When MnNi2S3 [P63/mmc] is calculated with DFT (r2SCAN), the computed least direct gap is 1.02 eV.
We ran r2SCAN+U on GdTiMoO6 [Pmc21] and found that its shear modulus is 85 GPa and its Young's modulus is 219 GPa.
We ran r2SCAN+U on CrB4O6N [P63mc] and found that its density is 3.61 g/cm³ and its energy above competing phases is -22 meV/atom.
When CuBeAlO3 [R3m] is calculated with DFT (r2SCAN), the shear modulus is 106 GPa and the Young's modulus is 270 GPa.
We ran r2SCAN with the gap of HSE06, with independent particles on ScAlB2O6 [R-3] and found that its highest principal long-wave refractive index is 1.79 and its energy of the single oscillator that stands for its dispersion is 12.5 eV.
We ran Boltzmann equation in PET-MAD, on a structure that the potential relaxed and DFT didn't on Cs2K2CuCdSnAs [Pmma] (temperature: 300) and found that its share of the lattice thermal conductivity that is tunnelling between modes at 300 K by the Boltzmann equation in a learned potential is 25.23 %, its share of the heat-carrying phonons' scattering that is by four-phonon collisions at 300 K by the Boltzmann equation in a learned potential is 14.3 %, its free path beyond which half of the heat is carried at 300 K by the Boltzmann equation in a learned potential is 5.3 nm, its lattice thermal conductivity along a at 300 K by the Boltzmann equation in a learned potential is 0.62 W/(m K), its lattice thermal conductivity along b at 300 K by the Boltzmann equation in a learned potential is 0.49 W/(m K) and its lattice thermal conductivity along c at 300 K by the Boltzmann equation in a learned potential is 0.39 W/(m K).
We ran Boltzmann equation in r2SCAN on MgCo2O4 (magnesium cobaltite) [P4122] and found that its share of the lattice thermal conductivity that is tunnelling between modes at 300 K by the Boltzmann equation in r2SCAN is 1.69 % and its mean width of the phonons, as a share of their frequency, at 300 K by the Boltzmann equation in r2SCAN is 0.58 %.
When Nb6LiC5O2 [R-3m] is calculated with DFT (r2SCAN), the net moment is 0.00 μB per atom.
We ran HSE06 with spin-orbit coupling where it matters, averaged at 300 K, over all directions on InS (indium(II) sulfide) [C2/m] (carriers: holes) and found that its mean hole mass in HSE06 is 1.09 mₑ.
We ran r2SCAN+rVV10 on KMgSb [P4/nmm] and found that its energy of formation is -0.74 eV per atom.
We ran DFT (r2SCAN) on Pd2Zn7MgO10 [Pmm2] and found that its net moment is 0.00 μB per atom.
We ran r2SCAN+rVV10 on the (113) surface of PbYBiZrO6 [P4bm] (remark: may be polar) and found that its surface energy is 0.81 J/m².